First-principles data

We ran r2SCAN on a (011̄1) slab of Ti₂W (space group #164) and found that its E_vac − EF is 4.50 eV.
We ran r2SCAN on a neutral nitrogen vacancy in TmHfN₂ (space group #194) (remark: 4f moments left out) and found that its total magnetic moment change ΔM upon vacancy formation is -2.8 μ_B.
When VNi₁₄Si (space group #47) is calculated with r2SCAN, the volume per atom is 10.7 Å^3/atom.
When a (010) slab of Ba₂Sr₂Sn₃O₁₀ (space group #64) (slab: large) is calculated with the study of adsorption in HSE06+D4 (starting from r2SCAN+rVV10's structures), the ΔE_ads(CO) at the HSE06-D4 level is -0.82 eV.
When CuHgTeI (space group Pmma) is calculated with HSE06+D3, the volume per atom is 29.9 Å^3/atom.
When Zn2Al2Se5 (space group P21) is calculated with HSEsol, the volume per atom is 23.5 Å^3/atom.
We ran r2SCAN on ordered In₀.₅Ga₁.₅O₃ (space group #2) and found that its rigidity modulus is 68 GPa and its E is 180 GPa.
When Li₃Ga₃N₄ (space group #121) is calculated with HSE06, the formation energy from the elements is -0.42 eV per atom.